Simulation summary

Crystal	Symmetry	Case	Method	Volume per atom [Å³ per atom]
Pd4Ag2ZnHg	P4/mmm	-	optB86b-vdW	16.0
monoclinic In₅Te₆	C2/m	-	DFT-LDA	29.5
monoclinic SbGa₃Se₄Te₂	Cm	uniaxial [100] strain of +1.6%	PET-MAD-S 1.6 (machine-learned potential)	30.0
NaCaScF6	P3	-	HSE06 hybrid DFT	11.4